First-principles data

## Ag2MgBa5 [I4/mcm]
DFT (r2SCAN) results
principal EFG component V_zz at the Mg site: -0.46 ×10²¹ V/m²
Mg quadrupolar coupling magnitude: 2.19 MHz
highest nuclear quadrupole resonance frequency of magnesium: 0.658 MHz
principal EFG component V_zz at the Ag site: -4.87 ×10²¹ V/m²
η of the EFG at Ag: 0.81